formula  symmetry  case  theory  remark  result
ordered Hf0.5Zr0.5O2  Pc  Mg_Hf–N_O pair, polar orthorhombic phase, Hf and Zr in alternate (001) planes, charge +2, spin 1/2, on the O site with 2 Hf and 1 Zr at a mean 2.11 Å, about C1 symmetry, nucleus: Hf with 6 O at 2.06 to 2.24 Å and 1 N at 2.31 Å, 2.31 Å from the atom with the most spin  DD-PBE0 on HSE06 geometries  -  N↑ − N↓ in the atom's Voronoi cell 0.005 electrons
Ru  P63/mmc  adsorbed atomic S on the (0001) surface, unreconstructed, with the B step (close-packed, with a triangular microfacet), on the vicinal (01-19) surface with terraces 10.5 Å wide on average, between A and B steps in turn, one S per 8.1 Å of step, with S at the step, in an hcp hollow, bonded to 1 Ru of the step's edge and 2 Ru of the terrace  GGA-PBEsol  -  vertical position with respect to the bulk-terminated step edge (positive upward) 1.62 Å; lateral offset from the unrelaxed step edge toward the lower terrace -1.52 Å; minimum S-Ru distance 2.30 Å
TiAl  P4/mmm  L1_0 phase under (110) equibiaxial tension with the out-of-plane stress relaxed  r²SCAN  past the first instability in r2SCAN  strain energy Es at biaxial strain ε = 18% 551.7 meV/atom; strain energy Es at biaxial strain ε = 20% 651.6 meV/atom; strain energy Es at biaxial strain ε = 22% 753.9 meV/atom; strain energy Es at biaxial strain ε = 24% 857.1 meV/atom; strain energy Es at biaxial strain ε = 26% 959.9 meV/atom
gaseous Sc(NMe2)2  -  name: bis(dimethylamido)scandium  ωB97M-V//ωB97X-D3(BJ)  not checked against measurements  adiabatic electron affinity 0.62 eV
C  Fd-3m  B on C's site next to O on C's site, charge 0, spin 1/2, about Cs symmetry, nucleus: C with 3 C at 1.48 Å, with the most spin  DD-PBE0 on HSE06 geometries  -  isotropic ¹³C hyperfine coupling constant 145 MHz; dipolar part of the ¹³C hyperfine interaction, (A∥ − A_iso)/2 78.4 MHz; N↑ − N↓ in the atom's Voronoi cell 0.664 electrons
amorphous Zn2SiO4  -  reaction Zn-O + NH3 → Zn-NH2 + H-O of one molecule with one Zn-O bond, at one 1.98 Å bond picked as typical, with the attacked Zn bonded to 4 O, and the leaving O to 1 Si and 2 Zn at angles of 100° and 121° to the bond, at the transition state  r2SCAN+rVV10  a learned potential made the glass; other bonds change too; the attacked bond doesn't fully break  imaginary wavenumber ν̃‡ with the spectator glass atoms fixed 97 cm-1; separation between the Zn under attack and the departing O 2.31 Å; Zn–N distance (attacked atom to the molecule's N) 2.10 Å; d(N_molecule–H_transferred) 1.85 Å; distance d(O–H) between the leaving and transferred atoms 0.99 Å
interstitial Cl in non-crystalline In-Zn oxide of metal ratio In:Zn = 2:1  -  EF = E_CBM, μ = ½E(Cl2)  HSE06 (relaxed in HSE06)  a learned potential made the glass; not checked against measurements  σ(E_f) over sites, q = -1 0.26 eV
amorphous In-Zn oxide (In:Zn = 1:3)  -  O atom (bonded to 1 In and 3 Zn; 3.22 Å from the defect) at interstitial H (charge -1; as a hydroxyl; nearest metals Zn at 2.2 Å, Zn at 2.4 Å, Zn at 2.5 Å, Zn at 2.5 Å and Zn at 2.6 Å)  HSE06 on r2SCAN geometries  such values missed their lab check; a learned potential made the glass; it may ionize in a larger cell; metals trap two of the electrons, and in HSE06 such forms are almost never as stable as charge +1  nuclear quadrupole coupling constant C_Q of ¹⁷O -1.73 MHz
monoclinic Ga2O3  -  S_O center, q = +1, S = 1/2, 3-fold coordinated O site with a mean Ga–O distance of 1.91 Å, approximate C1 symmetry  HSE  this charge is never the stable one  spin population summed over all Ga atoms 0.03 electrons; spin population summed over all O atoms 0.41 electrons; spin population summed over all S atoms 0.56 electrons
amorphous oxide with a metal composition of In:Ga:Zn = 4:1:1  -  O atom (neighbours Ga at 1.83 Å (which has 4 O), Zn at 2.02 Å (4 O), In at 2.09 Å (5 O); 2.58 Å from the defect) at an O vacancy (charge +2; the missing O was bonded to 2 In, 1 Ga and 1 Zn; nearest metals Zn at 2.2 Å, Ga at 2.3 Å, In at 2.5 Å, In at 2.5 Å and Ga at 3.2 Å), 1 eV smearing, energy calibration from the experimental ZnO peak position  r2SCAN with half a core hole  such values missed their lab check; a learned potential made the glass; includes a lasting rearrangement of the glass  oxygen K-edge photoabsorption onset (defined by σ reaching 0.25 Mb) 531.84 eV; O K-edge XAS centroid (528–548 eV) 538.51 eV; X-ray absorption peak energy Ep (O K edge, 1st of 2 peaks) 537.4 eV; energy of the 2nd of 2 peaks in the O K-edge XANES 546.0 eV
TaN  P-6m2  free-standing 1.34 nm diameter [0001] nanowire, 38 atoms per repeat, as Ta19N19  PBEsol on rescaled r2SCAN geometries  not checked against measurements  energy per atom relative to the bulk crystal at 0 K 0.663 eV per atom; (E − E_bulk)/A at 0 K (A the nominal surface area) 3.34 J/m²
4H-SiC  P6_3mc  B_Si–F_i pair, 4H, quasi-cubic Si site, q = -1, S = 1/2, approx. C1 symmetry  PBEsol on HSE06 geometries  this charge is never the stable one  spin population summed over all B atoms 0.01 electrons; spin population summed over all C atoms 0.71 electrons; spin population summed over all F atoms 0.08 electrons; spin population summed over all Si atoms 0.19 electrons
CH3OH adsorbed on the Ir(111) surface with 1.9 preadsorbed Cp ligands per nm²  -  1.61 nm² surface supercell  rev-vdW-DF2  this method missed its lab check on clean surfaces; the layer has a lower arrangement that the search missed  adsorption energy (negative values indicate binding) -0.55 eV
the reaction CoCp(CO)2* + H* → Co(CO)2* + CpH* on Si-terminated CoSi2(111) precovered with 8.1 H per nm²  -  1.49 nm² cell  harmonic transition-state theory on optB88-vdW//rev-vdW-DF2  the same calculation in rev-vdW-DF2 missed its lab check on clean surfaces' barriers; the layer has a lower arrangement that the search missed; the saddle has no imaginary mode on a rigid slab; a lower path, on which other bonds change too, may exist; the barrier may be too low, as DFT didn't follow the whole path; a lower path may have been missed; DFT didn't follow the whole path; may be too fast, as any rise to the separated fragments isn't counted  log10 of the forward rate constant in s⁻¹ at 200 °C, per site at unit coverages -11.3; log10 of the forward rate constant in s⁻¹ at 300 °C, per site at unit coverages -7.1; log10 of the forward rate constant in s⁻¹ at 400 °C, per site at unit coverages -4.2
unsaturated bond on a Ga atom bonded to three N atoms, close to the interface of Al2SiO5 on GaN(0001)  -  0.9 Å into the GaN from interface 1, the Ga face, (0001), of GaN against Al2SiO5, total charge 0, reaction: Ga-H + H′2 → Ga-H′ + HH′  r2SCAN+rVV10 + transition-state theory with a kT/h prefactor  one path at one site in one model; not checked against measurements  log10 of the ZPE-corrected forward rate constant in s⁻¹ at 125 °C 1.8; log10 of the ZPE-corrected forward rate constant in s⁻¹ at 400 °C 6.6; log10(k_reverse [s⁻¹]) at 125 °C, incl. ZPE 5.3; log10(k_reverse [s⁻¹]) at 400 °C, incl. ZPE 8.7
BN  F-43m  substitutional vanadium impurity at the B site, charge +2, atom: N with 3 B at 1.59 Å and 1 V at 1.75 Å, 1.7 Å from the defect  r2SCAN ΔSCF  such values missed their lab check  N 1s BE shift vs. pristine crystal 1.46 eV; initial-state term of ΔEB(N 1s) (defective minus perfect crystal) 2.13 eV; screening contribution to the N 1s binding-energy shift with respect to the pristine crystal -0.67 eV
a-Si2N2O with coverages of 1.7 nm⁻² for NH2, 3.4 nm⁻² for OH and 3.4 nm⁻² for NH  -  etch step (*NH)(*O)SiF2 + HF(g) + H2O(g) → (*O)SiF3···*NH2 + H2O(g) (HF adding across the Si-N back bond, with H2O as the proton's relay; once the site has reacted with 1 HF), site: Si, initial bonds (Å): F 1.58, F 1.60, O 1.62, N 1.68, cell area (nm²): 1.18  HSE06-D3(BJ)//r2SCAN+rVV10  not checked against measurements; one patch of a glass that a learned potential made; one site of one small amorphous model; the surface is metastable, as it has a lower form  coadsorption energy E_coads of both reactant molecules (negative = bound) -1.58 eV
MgCl2 surface with (10-14) orientation  -  ligand transfer Cl* + Si(CH3)3(NMe2) → NMe2* + SiCl(CH3)3, which hands NMe2 to a top Mg atom (originally bonded to 5 Cl), surface unit cell of 1.56 nm²  HSE06-D3(BJ)//r2SCAN+rVV10  r2SCAN+rVV10 missed its lab check on barriers  forward activation barrier starting from the adsorbed reactant 2.30 eV; relative energy of the transition state, with the separated reactants as zero 1.20 eV; ETS − E_products(ads) 0.23 eV
O-deficient site (V_O) with 2 Cl added, close to the a-SiO2/a-InGaZnO4 interface  -  distance from interface 1 into the amorphous InGaZnO4: 1.3 Å  HISS  one site in one model; a metastable level in HSE06; its depth differs with its charge; the same calculation in HSE06 missed its lab check  (+1/0) charge transition level above the VBM of amorphous InGaZnO4 1.57 eV
HfN  Fm-3m  self-supporting film (orientation (111), thickness 0.39 nm), 3-atomic-layer slab, Hf termination on both surfaces, 300 K, current ∥ [10-1]  r²SCAN  not checked against measurements; magnetic here, unlike the bulk, perhaps spuriously  ballistic Landauer conductance per width 5.05 G₀/nm; ballistic Landauer conductance per cross-sectional area G/A 1.00 ×10¹⁵ S/m²; per-area ballistic conductance ratio (G/A)/(G/A)_bulk 0.868; conductivity normalised by its bulk value at the same constant τ 0.481; relative contribution of the majority spin channel to the total ballistic conductance 19 %
polar orthorhombic (Pca2_1) Hf0.5Zr0.5O2, Mg on 3.12% of cation sites, compensating O vacancies on 1.56% of O sites, uncompensated O vacancies on 1.56% of O sites  -  unstressed, one Zr16Hf15MgO62 special quasi-random structure, single-domain, long axis labelled 1, positive 3 along the polarization relative to the fluorite parent phase  r2SCAN+rVV10  -  clamped-ion piezoelectric stress constant e33 0.61 C/m2; e33^int -1.84 C/m2; clamped-ion elastic stiffness constant c33 431 GPa
CH3CHCH2 adsorbed on the (131) surface of C54-phase TiSi2 with mixed Si/Ti termination (lattice parameters a < b < c)  -  -  detailed balance with unit sticking on r2SCAN+rVV10//rev-vdW-DF2  the same calculation in rev-vdW-DF2 missed its lab check on binding energies  log10 k_des (s⁻¹) at 200 °C 3.4; log10 k_des (s⁻¹) at 300 °C 6.0; log10 k_des (s⁻¹) at 400 °C 7.7
amorphous In-Ga-Zn oxide (In:Ga:Zn = 1:4:1)  -  O atom (bonded to 2 Ga at 1.76 to 1.81 Å), defect-free, quenched sample 7  r2SCAN with semicore states  such values missed their lab check; a learned potential made the glass  nuclear quadrupole coupling constant C_Q of ¹⁷O 4.58 MHz
hydrogen-covered GaN(0001)  -  reaction GeH4(g) + H* → GeH3* + H2(g) (exchange with a surface group; the molecule's H atom bonds to the surface group's H atom, and the rest of the molecule stays on the surface) at a surface Ga atom, θ_H = 0.75 ML, cell area 1.05 nm²  RPBE//r2SCAN+rVV10  not checked against measurements  ΔE_rxn from the separated reactants to the separated products 0.03 eV; reaction energy excluding product desorption (separated reactants to adsorbed products) 0.23 eV; E_des of the gaseous product -0.20 eV
NbC(1 1 1) surface  Fm-3m  15.5 Å slab with stepped termination, surface cell a = 6.34 Å, b = 6.34 Å, γ = 60°, one of its two surfaces, C site at depth 2.34 Å from the outermost atom  r²SCAN  r2SCAN probably overstates the clean faces' magnetism; may depend on the slab's thickness  Bader charge -1.79 e; minimum C-Nb distance 2.119 Å
InP  -  Be_In–Sn_In pair, charge state 0  r²SCAN  -  Q_P (Bader, single atom at r = 1.3 Å from the defect centre) -0.98 e; average net Bader charge of 2 phosphorus atoms at a distance of 3.0 Å from the defect centre -1.04 e; average net Bader charge of 2 phosphorus atoms at a distance of 3.3 Å from the defect centre -0.83 e; average net Bader charge of 4 indium atoms at a distance of 3.5 Å from the defect centre 0.81 e; Q_P (Bader, single atom at r = 4.1 Å from the defect centre) -1.03 e; Q_P (Bader, single atom at r = 4.4 Å from the defect centre) -0.83 e
aqueous cleavage of the Si-H bond of Si(CH3)3-H (a cluster model of hydrogen-rich SiC or SiCO) by F⁻  -  3 extra explicit H2O, [etchant] = 1 M, associative pathway  LC-ωPBE-D3(BJ)/SMD//B3LYP-D4  this method missed its lab check  relative free energy of the product complex (PC) at 25 °C, with the sum of the isolated reactants set to zero 12.3 kJ mol⁻¹
W  Im-3m  randomly placed Pt atoms on W sites, 12.0 per 100 lattice sites  LDA on PBEsol geometries  -  g(EF), electronic density of states per atom at the Fermi level 0.64 states/(eV atom)
hydroxylated α-Al2O3(0001) with 15.3 bridging OH per nm²  -  reaction O-H* + (O)2SiCl2* → (O)3SiCl* + HCl (later ligand exchange; following O-H* + SiCl4 → O-SiCl3* + HCl and then O-H* + O-SiCl3* → (O)2SiCl2* + HCl; the grafted Si is bonded to two O of the surface), 1.37 nm² surface cell  RPBE//r2SCAN+rVV10  r2SCAN+rVV10 missed its lab check on barriers  activation energy Ea 0.31 eV; transition-state energy relative to the adsorbed products 0.35 eV; largest energy rise from any state to any later state along the reaction coordinate, including product desorption 0.31 eV
gas-phase abstraction MoH2(EtCp)2 + CH3 → MoH2(cyclo[C(CHCH3)CHCHCHCH])(EtCp) + CH4  -  -  ωB97X-D3(BJ)  -  distance between the C and H atoms of the reacting bond in the first reactant 1.10 Å; MBO(C–H) for the reacting bond in the first reactant 0.94; first reactant's Hirshfeld charge on molybdenum 0.35 e; Hirshfeld (stockholder) charge on the carbon atom at the site of reaction in the first reactant -0.07 e
monoclinic HfO2  P2_1/c  Ba_Hf–Cu_i pair, charge 0, spin 1/2, about C1 symmetry, nucleus: Hf with 7 O at 2.06 to 2.22 Å and 1 Cu at 2.55 Å, 2.55 Å from the atom with the most spin  r2SCAN on HSE06 geometries  -  N↑ − N↓ in the atom's Voronoi cell -0.005 electrons
gaseous SnMe(NMe2)  -  name: (dimethylamido)(methyl)tin  G0W0@ωB97X-D3(BJ)//ωB97X-D3(BJ)  -  vertical ionization energy from occupied level 1 (counted from the HOMO, degenerate levels as one) 8.2 eV